First-principles data

CuCoLa2O6 (space group R-3, No. 148), neutral La-on-Co antisite, 40-atom supercell, referenced to the pure elements / DFT-r2SCAN (remark: doubtful: the cells may be in different spin or electronic states, so their differences needn't come from the stated change) / defect formation energy: -1.92 eV
In2Ga4AlAs7 (space group R3m), neutral Al-on-Ga antisite (site 1 of 4), 56-atom cell, from the pure elements / r²SCAN+D4+SOC (remark: doubtful: it includes the strain energy of another functional's geometry) / defect formation energy: -0.33 eV